Calculated properties

Calculations on LaYSc2O6 (space group #156) with WC yield a hole eff. mass (directional harmonic avg.) of 1.208 m0.
With DFT (r2SCAN), we obtain for LaPb2TaO6 (space group #25) (remark: doubtful) a hole eff. mass (directional harmonic avg.) of 0.902 m0.
Calculations on Sr2HfPbO6 (space group #25) with DFT (PBE) (remark: doubtful) yield a hole eff. mass (directional harmonic avg.) of 1.676 m0.
Calculations on ScInGa2O6 (space group #164) with DFT (LDA) yield a hole eff. mass (directional harmonic avg.) of 2.109 m0.
With DFT (r2SCAN), we obtain for Cd2ZnSeTe2 (space group #44) a hole eff. mass (directional harmonic avg.) of 0.216 m0.
Calculations on β-Li3PO4 (+0.8% [001] uniaxial strain) with rSCAN yield a hole eff. mass (directional harmonic avg.) of 3.275 m0.
With DFT (PBEsol), we obtain for ferroelectric orthorhombic ZrO2 (+3% equibiaxial strain in (100)) a hole eff. mass (directional harmonic avg.) of 1.786 m0, a strain energy per atom of 25.90 meV atom⁻¹ and an avg. in-plane stress (+ = tension) of 12.23 GPa.
With GLLB-SC, we obtain for double perovskite Cs2NaInCl6 (-1.6% equibiaxial strain in (001)) (remark: doubtful) a hole eff. mass (directional harmonic avg.) of 1.787 m0.